crystal	symmetry	case	theory	remark	result
AlTa2O6	P42/mnm	interstitial C	r²SCAN	-	lattice volume expansion due to a single carbon interstitial 4.7 Å³; net cell magnetic moment change ΔM for one added C atom 0.00 Bohr magnetons
tetragonal Ga₄SnSb₂Te	I-42m, #121	C at an interstitial site	r2SCAN+rVV10	-	lattice volume expansion due to a single carbon interstitial 7.3 Å³; net cell magnetic moment change ΔM for one added C atom 0.90 Bohr magnetons
Ca2NiPtP2	Pmc21	interstitial C	r²SCAN	-	lattice volume expansion due to a single carbon interstitial 14.7 Å³; net cell magnetic moment change ΔM for one added C atom 0.00 Bohr magnetons
rhombohedral Pt₃Ge₄	R-3m, #166	C at an interstitial site	r²SCAN	-	lattice volume expansion due to a single carbon interstitial 13.9 Å³; net cell magnetic moment change ΔM for one added C atom 0.00 Bohr magnetons
monoclinic Y₃Ni₁₉B₁₀	C2/m, #12	C at an interstitial site	r²SCAN	-	lattice volume expansion due to a single carbon interstitial 9.2 Å³; net cell magnetic moment change ΔM for one added C atom 0.00 Bohr magnetons
tetragonal ZnIn₂GeN₄	I-42m, #121	C at an interstitial site	r²SCAN	-	lattice volume expansion due to a single carbon interstitial 18.5 Å³; net cell magnetic moment change ΔM for one added C atom 0.81 Bohr magnetons
monoclinic Cd₅ZnO₆	C2/m, #12	C at an interstitial site	r²SCAN	-	lattice volume expansion due to a single carbon interstitial 29.1 Å³; net cell magnetic moment change ΔM for one added C atom 0.00 Bohr magnetons
wurtzite CdTe	P63mc	interstitial C	r2SCAN+rVV10	-	lattice volume expansion due to a single carbon interstitial -9.5 Å³; net cell magnetic moment change ΔM for one added C atom 0.00 Bohr magnetons
CaGdO2	R-3m	interstitial C	r²SCAN	with one O atom pushed out of its site	lattice volume expansion due to a single carbon interstitial 16.8 Å³
alpha-silicon nitride	P31c, #159	C at an interstitial site	r²SCAN	-	lattice volume expansion due to a single carbon interstitial 16.2 Å³; net cell magnetic moment change ΔM for one added C atom 0.00 Bohr magnetons
cubic Co₁₀GaB₃	Fm-3m, #225	C at an interstitial site	r²SCAN	with one B atom pushed out of its site	lattice volume expansion due to a single carbon interstitial 0.6 Å³
monoclinic Sn₅Te₇	C2/m, #12	C at an interstitial site	r2SCAN+rVV10	-	lattice volume expansion due to a single carbon interstitial 25.9 Å³; net cell magnetic moment change ΔM for one added C atom 0.00 Bohr magnetons